DFT results

We ran r2SCAN+rVV10 on the band of the symmetric N-H stretch of weakly hydrogen-bonded NH2 bonded to Si (the lower in wavenumber of 2 such; 4 modes per cell) at the reacting site before the step N-H* + HfCl4 → N-HfCl3* + HCl on α-cristobalite SiO2(101) with 4.9 NH2 per nm² (1.6 nm² cell) (remark: not checked against measurements; one of several forms of this termination) and found that its infrared band strength per cell for out-of-plane polarisation is 17 km/mol. When an O atom (bonded to 3 In at 2.05 to 2.15 Å) in amorphous InGaZnO4 of low density (4.75 g/cm³) (defect-free, quenched sample 6) is calculated with HSE06 on r2SCAN geometries (remark: such values missed their lab check; a learned potential made the glass), the C_Q (e²qQ/h) of ¹⁷O is 5.66 MHz. When amidine formation on Ru(0001) via Me-amd(ad) + CH₃OH(ad) → HMe-amd(ad) + CH₃O(ad) (HMe-amd: N,N'-dimethylacetamidine, Me-amd: N,N'-dimethylacetamidinate) is calculated with rev-vdW-DF2 (remark: this method missed its lab check), the E_TS − E_IS, with the reactants adsorbed separately as the initial state is 0.10 eV. When the reaction Hf(acac)3* + Hacac(g) → Hf(acac)4* + H* (on O) at a top Hf atom (originally bonded to 5 O) on bare amorphous HfO2 (1.19 nm² cell) is calculated with ωB97M-V//r2SCAN+rVV10 (remark: not checked against measurements; a state may be metastable; crowded by its periodic images; one patch of a glass that a learned potential made), the reaction energy of ligand uptake is -0.94 eV. We ran CCSD(T)-corrected RPA+rSE//r2SCAN+rVV10 on NH₃ on mono-H-terminated Si(100)-(2×1), both dimer atoms carrying one H each (coverage 0.85 per nm², intact) (remark: not checked against measurements) and found that its adsorbate binding energy E_b (more negative = stronger binding) is -0.25 eV.